First-principles data

## N at the Σ3 STGB (boundary plane (111), tilt axis [11̄0]) in bcc W, interstitial solute, N/A = 2.87 nm⁻²
PBEsol + spin-orbit coupling + Landauer transport results
remark: the same calculation in r2SCAN missed its lab check on pure metals' clean boundaries; the functionals differ widely on the added resistance; may not be converged
increase in resistance-area product over the clean boundary: -0.060 fΩ m²
specific resistance (resistance × area): 1.39 fΩ m²
mean electron reflection probability: 52.4 %
ballistic Landauer conductance per unit area: 0.3773 ×10¹⁵ S/m²